First-principles data

crystal	symmetry	functional	result
Cu₂LuMg	Amm2	MACE-MPA-0 (machine-learned potential)	Debye temperature derived from elastic moduli 239.2 K
SrCoAl2	Cmcm	PBEsol	Debye temperature derived from elastic moduli 369.4 K
In2PSb	Pmc21	PET-MAD-S 1.6 (machine-learned potential)	Debye temperature derived from elastic moduli 221.9 K
PdPtSi₂	P4/mmm	PET-OMat-S (machine-learned potential)	Debye temperature derived from elastic moduli 122.6 K
La4PTe2Se	P2/m	HSE06	Debye temperature derived from elastic moduli 256.4 K
La4BiAs2Te	P2/m	r²SCAN	Debye temperature derived from elastic moduli 241.6 K
Al₃Pt₅	Pbam	r²SCAN	Debye temperature derived from elastic moduli 301.8 K
ZnHg₂BeTe₄	P4̄m2	r²SCAN	Debye temperature derived from elastic moduli 184.7 K
Ag5Pd3	P2/m	r²SCAN	Debye temperature derived from elastic moduli 252.6 K
CuPtBa₂	Amm2	PET-OMAD-S (machine-learned potential)	Debye temperature derived from elastic moduli 162.3 K
PdCuBa₄Si₆	Fmm2	r²SCAN	Debye temperature derived from elastic moduli 305.0 K
BiLuO₄	P2₁/c	PBEsol	Debye temperature derived from elastic moduli 313.3 K
Co2PdAl4	Imm2	PBEsol	Debye temperature derived from elastic moduli 419.9 K
ZnSrS₂O₈	P3̄	PBEsol	Debye temperature derived from elastic moduli 400.1 K
BiCa₄S₂Cl	I4/mmm	r²SCAN	Debye temperature derived from elastic moduli 318.6 K
InV₅	Cmmm	PBEsol	Debye temperature derived from elastic moduli 443.3 K
RhSrBaH₅	Imm2	PBEsol	Debye temperature derived from elastic moduli 296.7 K
MgP₂	Cmce	PBEsol	Debye temperature derived from elastic moduli 500.3 K; directionally averaged hole effective mass (harmonic mean) 2.114 m0
TiSiC₂	P6₃mc	PBEsol	Debye temperature derived from elastic moduli 679.0 K
Sc₃S₄	Cmmm	r²SCAN	Debye temperature derived from elastic moduli 508.2 K
MoAs	P63/mmc	r²SCAN	Debye temperature derived from elastic moduli 486.6 K
MnNb₂	I4/mmm	HSE06	Debye temperature derived from elastic moduli 451.3 K
YGeTaO6	P312	PBEsol	Debye temperature derived from elastic moduli 484.7 K
SnMnF₆	P1̄	PBEsol	Debye temperature derived from elastic moduli 285.1 K